Q: What does r2SCAN give for orthorhombic LaRh3Si2 (#74)?
A: The square root of the Fermi-surface average of v_F² is 5.42 10⁵ m/s, the Drude plasma frequency for E ∥ a is 3.34 eV, the b-axis plasma energy ħω_p is 2.39 eV and the ωp,c is 2.03 eV.

Q: What does r2SCAN give for orthorhombic Zr2Co2Ga (#71)?
A: The square root of the Fermi-surface average of v_F² is 3.67 10⁵ m/s, the Drude plasma frequency for E ∥ a is 4.37 eV, the b-axis plasma energy ħω_p is 2.94 eV and the ωp,c is 3.96 eV.

Q: What does r2SCAN give for Fe2Co3Si (P-3m1)?
A: The square root of the Fermi-surface average of v_F² is 7.64 10⁵ m/s, the Drude plasma frequency for E ∥ a is 5.84 eV, the b-axis plasma energy ħω_p is 5.84 eV and the ωp,c is 4.93 eV.

Q: What does r2SCAN give for tetragonal Cu2PtGa (#123)?
A: The square root of the Fermi-surface average of v_F² is 7.65 10⁵ m/s, the Drude plasma frequency for E ∥ a is 7.54 eV, the b-axis plasma energy ħω_p is 7.54 eV and the ωp,c is 5.78 eV.

Task: estimate the r2SCAN result for hexagonal NaNi6Ge4 (#187).
Answer: square root of the Fermi-surface average of v_F² 3.90 10⁵ m/s, Drude plasma frequency for E ∥ a 2.83 eV, b-axis plasma energy ħω_p 2.83 eV and ωp,c 3.99 eV

Q: What does r2SCAN give for tetragonal NiZnAl4 (#141)?
A: The square root of the Fermi-surface average of v_F² is 9.59 10⁵ m/s, the Drude plasma frequency for E ∥ a is 6.62 eV, the b-axis plasma energy ħω_p is 6.62 eV and the ωp,c is 7.03 eV.

Q: What does r2SCAN give for hexagonal CeCuAl (#189)?
A: The square root of the Fermi-surface average of v_F² is 1.80 10⁵ m/s, the Drude plasma frequency for E ∥ a is 1.62 eV, the b-axis plasma energy ħω_p is 1.62 eV and the ωp,c is 2.89 eV.

Q: What does r2SCAN give for tetragonal CoNi12Ge3 (#123)?
A: The square root of the Fermi-surface average of v_F² is 1.82 10⁵ m/s, the Drude plasma frequency for E ∥ a is 2.49 eV, the b-axis plasma energy ħω_p is 2.49 eV and the ωp,c is 1.64 eV.

Q: What does r2SCAN give for hexagonal BaFe2Al9 (#191)?
A: The square root of the Fermi-surface average of v_F² is 2.90 10⁵ m/s, the Drude plasma frequency for E ∥ a is 2.46 eV, the b-axis plasma energy ħω_p is 2.46 eV and the ωp,c is 2.44 eV.

Task: estimate the r2SCAN result for orthorhombic Fe3Ir13 (#38).
Answer: square root of the Fermi-surface average of v_F² 2.63 10⁵ m/s, Drude plasma frequency for E ∥ a 3.20 eV, b-axis plasma energy ħω_p 3.33 eV and ωp,c 3.19 eV

Task: estimate the r2SCAN result for cubic Mn3Co4Al (#229).
Answer: square root of the Fermi-surface average of v_F² 3.73 10⁵ m/s, Drude plasma frequency for E ∥ a 4.04 eV, b-axis plasma energy ħω_p 4.04 eV and ωp,c 4.04 eV

Task: estimate the r2SCAN result for orthorhombic Rh5Ga2Si (#55).
Answer: square root of the Fermi-surface average of v_F² 3.16 10⁵ m/s, Drude plasma frequency for E ∥ a 2.49 eV, b-axis plasma energy ħω_p 2.21 eV and ωp,c 3.51 eV

Task: estimate the r2SCAN result for Sc5MnRh6 (Immm).
Answer: square root of the Fermi-surface average of v_F² 6.42 10⁵ m/s, Drude plasma frequency for E ∥ a 4.00 eV, b-axis plasma energy ħω_p 4.05 eV and ωp,c 3.82 eV

Task: estimate the r2SCAN result for Nb2W3Mo2 (R-3m).
Answer: square root of the Fermi-surface average of v_F² 7.90 10⁵ m/s, Drude plasma frequency for E ∥ a 6.67 eV, b-axis plasma energy ħω_p 6.67 eV and ωp,c 6.18 eV

Q: What does r2SCAN give for B2 HfRh?
A: The square root of the Fermi-surface average of v_F² is 6.22 10⁵ m/s, the Drude plasma frequency for E ∥ a is 7.14 eV, the b-axis plasma energy ħω_p is 7.14 eV and the ωp,c is 7.14 eV.

Task: estimate the r2SCAN result for orthorhombic Ti3Rh5 (#55).
Answer: square root of the Fermi-surface average of v_F² 3.19 10⁵ m/s, Drude plasma frequency for E ∥ a 2.91 eV, b-axis plasma energy ħω_p 3.26 eV and ωp,c 2.99 eV